Q: What does GGA-PBEsol give for a neutral tantalum-on-hafnium antisite defect (Ta_Hf) in a sheet of HfZrTaSe6 (36-atom simulation cell)?
A: The density of states within about 0.4 eV of the Fermi energy is 0.361 states/eV per atom.

Task: estimate the HSE result for Ca3Co4Ga2 in #12.
Answer: magnetization M 0.67 Bohr magnetons per atom

Q: What does AM05 give for a neutral ruthenium monovacancy (V_Ru) in RuAgO4 in #15 (24-atom simulation cell) (remark: doubtful: the average over energy may be far from the value at the Fermi level itself, and can even change the other way)?
A: The density of states within about 0.4 eV of the Fermi energy is 0.590 states/eV per atom.

Task: estimate the HSE result for Ti6Bi2N(0001) in #164 (9.6 Å thin film).
Answer: density of states within about 0.2 eV of the Fermi energy 0.631 states/eV per atom

Q: What does MACE-MPA-0+D3(BJ) (machine-learned potential) give for Mg3ScAlSiO8 in #8?
A: The bulk modulus K is 162 GPa.

Q: What does r²SCAN give for a neutral germanium monovacancy (V_Ge) in Y3PtAl3Ge2 in #189 (27-atom simulation cell)?
A: The density of states within about 0.4 eV of the Fermi energy is 0.370 states/eV per atom.

Task: estimate the GGA-PBEsol result for In3Te(110) in #123 (13.9 Å thin film).
Answer: workfunction 4.08 eV

Q: What does GGA-PBEsol give for iron on the cobalt site (Fe_Co) (next to 9 Co and 3 Cu) in Co3Ni3Cu in #160 (8.33% Fe substitution)?
A: The density of states within about 0.4 eV of the Fermi energy is 1.118 states/eV per atom, the spin polarization near EF is -54.13 %, the total spin moment per cell is 26.44 Bohr magnetons and the highest spin magnetic moment among all atomic sites is 2.458 Bohr magnetons.

Task: estimate the rSCAN result for FeCoN2 in #115 (remark: doubtful: it includes the strain energy of another functional's geometry).
Answer: excess enthalpy over a mechanical mixture of F-43m CoN and F-43m FeN -18.74 meV/atom

Task: estimate the r²SCAN result for Zr2GaN(11-20) in #160 (6.4 Å thin film).
Answer: workfunction 3.07 eV

Q: What does HSE give for cadmium on the thallium site (Cd_Tl) (next to 3 F and 3 O) in Tl3TeO3F3 in #146 (1 of 9 replaced)?
A: The calculated energy of the lowest unoccupied state relative to the highest occupied state is 1.428 eV, the total spin moment per cell is 1 Bohr magnetons and the highest spin magnetic moment among all atomic sites is 0.311 Bohr magnetons.

Task: estimate the r²SCAN result for MnPd5S in #123.
Answer: density of states within about 0.4 eV of the Fermi energy 0.395 states/eV per atom, spin polarization near EF 10.83 % and highest spin magnetic moment among all atomic sites 4.408 Bohr magnetons